Simulation summary

| compound | space group | case | method | remark | result |
|---|---|---|---|---|---|
| Lu4SiCCl4 | P2/m, no. 10 | - | SCAN+rVV10 | - | volume 21.9 Å³ per atom |
| SrTeF6(010) surface | C2/m, no. 12 | 9.5 Å film | r²SCAN+D3(BJ)+SOC | - | electron affinity 3.02 eV |
| InGa3N2Sb2 | R3m, no. 160 | - | BEEF-vdW | - | calculated band gap 0.00 eV |
| Hf2Co6B | P4/mmm, no. 123 | - | HISS | doubtful: the cells may be in different spin or electronic states, so their differences needn't come from the stated change | density of states within about 0.4 eV of the Fermi level 0.330 states/eV per atom; spin polarisation near the Fermi level 11.53 %; largest spin moment on one atom 1.584 μB |
| Ta2VFe3 | P63/mmc | neutral Ta vacancy, 36-atom cell | vdW-DF2 | - | density of states within about 0.4 eV of the Fermi level 1.328 states/eV per atom; spin polarisation near the Fermi level -7.93 %; net spin moment of the cell 17.14 μB; largest spin moment on one atom 1.171 μB |
| NaCrSe2(11-20) surface | R3m, no. 160 | 9.3 Å film | LDA | - | work function 4.28 eV |
| ordered Rb0.5Li0.5Cl(100) surface | P4/nmm, no. 129 | 9.4 Å film | HSE12s | - | calculated smallest direct gap 6.252 eV |
| La2Pd6B | R-3m | Al substituting for B, 1 in 4 | r²SCAN+D3(BJ) | - | substitution energy -1.12 eV |